Calculated properties

PbSbO2I (space group Cmcm) / DFT (PBEsol) (remark: without LO-TO splitting) / maximum zone-center phonon frequency (no LO-TO splitting) 519 1/cm
In2Ga3PAs4 (space group Imm2) / PET-OMat-S+D3(BJ) (machine-learned potential) (remark: without LO-TO splitting) / maximum zone-center phonon frequency (no LO-TO splitting) 321 1/cm
Al2Ru3Ti (space group P4/mmm) / DFT (PBEsol) (remark: without LO-TO splitting) / maximum zone-center phonon frequency (no LO-TO splitting) 344 1/cm
Al6P5Sb (space group C2) / MACE-MPA-0+D3(BJ) (machine-learned potential) (remark: without LO-TO splitting) / maximum zone-center phonon frequency (no LO-TO splitting) 434 1/cm
Cd3HgS2Se2 (space group R3m) / PET-MAD-S 1.6+D3(BJ) (machine-learned potential) (remark: without LO-TO splitting) / maximum zone-center phonon frequency (no LO-TO splitting) 286 1/cm
MoW2TaN4 (space group P-6m2) / PET-OMat-S (machine-learned potential) (remark: without LO-TO splitting) / maximum zone-center phonon frequency (no LO-TO splitting) 611 1/cm
VAu (space group P21/m) / PET-OMat-S (machine-learned potential) (remark: without LO-TO splitting) / maximum zone-center phonon frequency (no LO-TO splitting) 265 1/cm
SnAu3Sb2 (space group I4/mmm) / DFT (PBEsol) (remark: without LO-TO splitting) / maximum zone-center phonon frequency (no LO-TO splitting) 144 1/cm
Sn2Sc6O (space group P-3m1) / DFT (PBEsol) (remark: without LO-TO splitting) / maximum zone-center phonon frequency (no LO-TO splitting) 410 1/cm
Ba8La (space group I4/mmm) / MACE-MPA-0 (machine-learned potential) (remark: without LO-TO splitting) / maximum zone-center phonon frequency (no LO-TO splitting) 75 1/cm
Sc2Cu2Sn (space group P4/mbm) / PET-MAD-S 1.6 (machine-learned potential) (remark: without LO-TO splitting) / maximum zone-center phonon frequency (no LO-TO splitting) 245 1/cm
Y2Se2Te (space group Immm) / PET-OMat-S (machine-learned potential) (remark: without LO-TO splitting) / maximum zone-center phonon frequency (no LO-TO splitting) 187 1/cm
PtRhScMg (space group F-43m) / PET-MAD-S 1.6 (machine-learned potential) (remark: without LO-TO splitting) / maximum zone-center phonon frequency (no LO-TO splitting) 296 1/cm
VWPd4 (space group P4/mmm) / PET-OMAD-S (machine-learned potential) (remark: without LO-TO splitting) / maximum zone-center phonon frequency (no LO-TO splitting) 277 1/cm
AlZr2Si2 (space group Immm) / PET-OMAD-S (machine-learned potential) (remark: without LO-TO splitting) / maximum zone-center phonon frequency (no LO-TO splitting) 439 1/cm
ZnRh2Ba (space group R3m) / DFT (PBEsol) (remark: without LO-TO splitting) / maximum zone-center phonon frequency (no LO-TO splitting) 219 1/cm
Mn2Pd3Au6 (space group C2/m) / PET-OMat-S (machine-learned potential) (remark: without LO-TO splitting) / maximum zone-center phonon frequency (no LO-TO splitting) 166 1/cm
Zn2Ag2SrBa (space group P-3m1) / PET-OMAD-S (machine-learned potential) (remark: without LO-TO splitting) / maximum zone-center phonon frequency (no LO-TO splitting) 170 1/cm
RuMgO4 (space group P21/c) / DFT (PBEsol) (remark: without LO-TO splitting) / maximum zone-center phonon frequency (no LO-TO splitting) 726 1/cm
GaZr2N (space group R3m) / DFT (PBEsol) (remark: without LO-TO splitting) / maximum zone-center phonon frequency (no LO-TO splitting) 530 1/cm
Co3TaTi2 (space group P4/mmm) / DFT (PBEsol) (remark: without LO-TO splitting) / maximum zone-center phonon frequency (no LO-TO splitting) 293 1/cm
MoSc5N6 (space group C2/m) / PET-OMat-S (machine-learned potential) (remark: without LO-TO splitting) / maximum zone-center phonon frequency (no LO-TO splitting) 613 1/cm
Ti6MoCu (space group I4/mmm) / EAM (force field) (remark: doubtful: it relaxed to a cell whose proportions differ from the given one's by over 8%; without LO-TO splitting) / maximum zone-center phonon frequency (no LO-TO splitting) 280 1/cm
HfIn2O5 (space group Cmcm) / DFT (PBEsol) (remark: without LO-TO splitting) / maximum zone-center phonon frequency (no LO-TO splitting) 741 1/cm
Fe2Mg (space group P63/mmc) / PET-OMat-S (machine-learned potential) (remark: without LO-TO splitting) / maximum zone-center phonon frequency (no LO-TO splitting) 299 1/cm
InPt2SrSb (space group P21/m) / DFT (PBEsol) (remark: without LO-TO splitting) / maximum zone-center phonon frequency (no LO-TO splitting) 189 1/cm
CdTl2GeS4 (space group I-42m) / DFT (PBEsol) (remark: without LO-TO splitting) / maximum zone-center phonon frequency (no LO-TO splitting) 368 1/cm
ReAcMgO6 (space group P312) / SevenNet-0 (machine-learned potential) (remark: without LO-TO splitting) / maximum zone-center phonon frequency (no LO-TO splitting) 743 1/cm
TiMnRh2 (space group P4/mmm) / SevenNet-l3i5 (machine-learned potential) (remark: without LO-TO splitting) / maximum zone-center phonon frequency (no LO-TO splitting) 247 1/cm
Ge5Si4C (space group R3m) / DFT (PBEsol) (remark: without LO-TO splitting) / maximum zone-center phonon frequency (no LO-TO splitting) 619 1/cm
AlZn3La (space group I4mm) / SevenNet-l3i5 (machine-learned potential) (remark: without LO-TO splitting) / maximum zone-center phonon frequency (no LO-TO splitting) 263 1/cm
Ti5NbC6 (space group C2/m) / DFT (PBEsol) (remark: without LO-TO splitting) / maximum zone-center phonon frequency (no LO-TO splitting) 745 1/cm